Calculated properties

Within HSE06 ΔSCF on r2SCAN geometries, N on P's site next to a vacancy of In in zinc-blende InP [F-43m] (charge -3, atom: P with 3 In at 2.52 to 2.53 Å, 2.2 Å from the defect) (remark: such values missed their lab check, which had only other elements; one k-point can split like atoms by about 0.3 eV) is found to have a core-level P 2p binding-energy shift (relative to the perfect crystal) of -1.24 eV.
Within PBEsol ΔSCF on r2SCAN geometries, oxygen replacing phosphorus complexed with oxygen replacing phosphorus in gallium monophosphide (charge +2, atom: P with 4 Ga at 2.35 to 2.43 Å, 3.7 Å from the defect) (remark: such values missed their lab check, which had only other elements; one k-point can split like atoms by about 0.3 eV) is found to have a core-level P 2p binding-energy shift (relative to the perfect crystal) of 0.56 eV.